Calculated properties

Ni5Pt6Sn (Immm) was studied in r2SCAN + SOC, where its orbital moments (spins along a, Sn) equals -0.005 μB and its orbital moments (spins along c, Sn) equals -0.006 μB.
Within r2SCAN with HSE06 band edges, the barium self-interstitial in NiAs-type barium oxide (P6₃/mmc) (growth conditions most conducive to defect formation) (remark: further charges may be stable) is found to have a formation energy with Fermi level in mid gap of 2.42 eV.
amorphous Ti₀.₅₁B₀.₃₈Ta₀.₁₁ was studied in DFT-r2SCAN (remark: a learned potential made the glass; the density missed its lab check), where its mean coordination by solid-angle shells equals 11.347 and its mean bond length by solid-angle shells equals 2.613 Å.
orthorhombic RhNiFeV (Pmmm) was studied in r2SCAN + SOC, where its magnetic anisotropy constant equals 0.71 MJ/m³, its magnetic anisotropy energy equals 0.11 meV per magnetic atom, its magnetic anisotropy field equals 4.2 T, its magnetic hardness parameter equals 2.22 and its bound on the energy product equals 36 kJ/m³.
half-Heusler NiYSb was studied in revTPSS, where its formation energy equals -0.91 eV/atom.
KBiO2 (C2/c) was studied in DFT-r2SCAN, where its rms displacement along one axis at 0 K (K) equals 0.059 Å, its rms displacement along one axis at 0 K (Bi) equals 0.035 Å and its rms displacement along one axis at 0 K (O) equals 0.064 Å.
tetragonal IrMnSrGe₂ (I4̄m2) was studied in DFT-r2SCAN, where its field gradient Vzz (Ir) equals 3.33 ×10²¹ V/m², its field gradient's asymmetry (Ir) equals 0.72, its quadrupole coupling size (Ir) equals 65.7 MHz and its highest NQR line (Ir) equals 35.6 MHz.
Within r2SCAN with HSE06 band edges, BAs (001) contacted by PdSb₂ (remark: this method failed its lab check) is found to have a hole barrier of 0.71 eV.
Within r2SCAN + SOC, In6Se7 (P21/m) (remark: The undoped crystal's own electrons and holes change the coefficient by 10 μV/K or more up to 10¹⁹ per cm³ at 300 K, up to 10¹⁹ at 600 K and up to 10²⁰ at 900 K, and the second set's often at heavier doping and lower temperature too. Those values, of which some even have their sign reversed, hang on the gap, and on giving electrons and holes the same relaxation time. r2SCAN usually makes a gap too narrow. HSE06 gives these bands a gap of 0.30 eV) is found to have a undoped Seebeck coefficient (second, 900 K) of 9 μV/K.
La on Ba's site in BaZn3Sn4O12 (Im-3) (in the growth that favours it most) was studied in r2SCAN with HSE06 band edges (remark: further charges may be stable; Its formation energy is below zero at every Fermi level, so either the crystal takes up this defect in bulk, or a competing phase that would limit it isn't listed), where its formation energy with Fermi level in mid gap equals -1.80 eV.
Within r2SCAN+rVV10 with HSE06 band edges, the hexagonal CuS (0001)/tetragonal AlInP₂ (112) [zincblende (110)] interface (remark: this method failed a lab check: a barrier's change between two metals on one substrate) is found to have an electron barrier of 1.00 eV and a hole barrier of 1.19 eV.
Within r2SCAN with HSE06 band edges, lithium-site hafnium in ferroelectric lithium tantalate (growth conditions most conducive to defect formation) (remark: further charges may be stable) is found to have a formation energy with Fermi level at valence band top (charge +3) of -11.73 eV and a formation energy with Fermi level at valence band top (charge +2) of -6.85 eV.